When Ca3EuN2H2 in Pm, No. 6 is calculated with r²SCAN, the maximum local magnetic moment is 6.57 μ_B, the magnetisation μ_0M is 0.62 T and the E(lowest non-FM order) − E(FM) is 2 meV per magnetic atom.
When Ti3Te4 in R-3m, No. 166 is calculated with r2SCAN+rVV10, the maximum local magnetic moment is 1.05 μ_B, the magnetisation μ_0M is 0.00 T, the abs(P(E_F)) is 0.0 % and the E(lowest non-FM order) − E(FM) is -1 meV per magnetic atom.
We ran HSE06 on cubic perovskite potassium trifluoromanganate in Pm-3m, No. 221 and found that its maximum local magnetic moment is 4.25 μ_B, its magnetisation μ_0M is 0.00 T and its E(lowest non-FM order) − E(FM) is -34 meV per magnetic atom. In the lab, it shows an ordered moment of 5.1 μB (perovskite, for Mn, neutron diffraction).
We ran r2SCAN+rVV10 on Ta4TeBr in P4mm, No. 99 and found that its maximum local magnetic moment is 0.36 μ_B, its magnetisation μ_0M is 0.00 T, its abs(P(E_F)) is 0.0 % and its E(lowest non-FM order) − E(FM) is -9 meV per magnetic atom.
When Cs3NiSiO5 in P1, No. 1 is calculated with r2SCAN+U, the maximum local magnetic moment is 0.79 μ_B, the magnetisation μ_0M is 0.00 T and the E(lowest non-FM order) − E(FM) is -6.8 meV per magnetic atom.
We ran r2SCAN+rVV10 on GdReO4Br2 in I-4m2 and found that its maximum local magnetic moment is 6.90 μ_B, its magnetisation μ_0M is 0.00 T and its E(lowest non-FM order) − E(FM) is -1 meV per magnetic atom.
When eskolaite (chromium sesquioxide) is calculated with PBE+U, the maximum local magnetic moment is 2.43 μ_B, the magnetisation μ_0M is 0.00 T and the E(lowest non-FM order) − E(FM) is -27 meV per magnetic atom. Experimentally, it has an ordered moment of 2.76 μB (corundum, for Cr).
We ran PBEsol on Co3ZnH in P3m1, No. 156 (remark: the magnetic order is undecided) and found that its maximum local magnetic moment is 1.56 μ_B, its magnetisation μ_0M is 1.02 T, its abs(P(E_F)) is 26 % and its E(lowest non-FM order) − E(FM) is 3 meV per magnetic atom.
We ran r²SCAN on K15Gd2Bi3 in P-3m1, No. 164 and found that its maximum local magnetic moment is 7.07 μ_B, its magnetisation μ_0M is 0.13 T and its abs(P(E_F)) is 1 %.
We ran r2SCAN+U on CeU2O6 in C2/c and found that its maximum local magnetic moment is 1.54 μ_B, its magnetisation μ_0M is 0.38 T, its abs(P(E_F)) is 100 % and its E(lowest non-FM order) − E(FM) is 9 meV per magnetic atom.
When manganous iodide (MnI2) in Pbcn, No. 60 is calculated with r2SCAN+U+rVV10, the maximum local magnetic moment is 4.60 μ_B, the magnetisation μ_0M is 0.00 T and the E(lowest non-FM order) − E(FM) is -25 meV per magnetic atom. Experimentally, MnI2 (CdI2 type, P-3m1) has an ordered moment of 4.6 μB (for Mn, helimagnetic phase).
When NaGdF4 in I41/amd is calculated with PBE, the maximum local magnetic moment is 6.83 μ_B, the magnetisation μ_0M is 0.00 T and the E(lowest non-FM order) − E(FM) is 0.0 meV per magnetic atom.